First-principles data

## ordered Ru3Zn2Si0.5Ge0.5 (space group C2/m)
optB88-vdW results
remark: doubtful: it includes the strain energy of another functional's geometry
formation energy referenced to the Cmmm phases of Ru3Zn2Si and Ru3Zn2Ge: 2.169 meV per atom